Within r²SCAN, Er2Si2O7 (space group No. 14) is found to have a r.m.s. amplitude of vibration of erbium parallel to the a axis at 298 K of 0.075 Å, an rms displacement of Er along the b axis at 298 K of 0.061 Å, an rms vibrational amplitude of erbium in the c direction at 298 K of 0.064 Å, a r.m.s. amplitude of vibration of silicon parallel to the a axis at 298 K of 0.060 Å, an rms displacement of Si along the b axis at 298 K of 0.062 Å and an rms vibrational amplitude of silicon in the c direction at 298 K of 0.065 Å.